| Crystal | Symmetry | System | Theory | Remark | Result |
|---|---|---|---|---|---|
| BaCuInF₇ | C2/c, monoclinic | - | HSE06 | - | calculated E_g 5.25 eV |
| Zr₆CoBi₂(11-21) | P-62m, hexagonal | non-spin-polarized | r2SCAN | - | surface energy 1.48 J m⁻² |
| La₂AgP₂O | C2/m, monoclinic | - | r2SCAN | - | lattice thermal conductivity along the most conductive direction at 300 K (BTE, r2SCAN) 4.54 W/mK |
| MnPtO4 | I41md | (310) surface | r2SCAN | may be polar | surface energy 1.56 J m⁻² |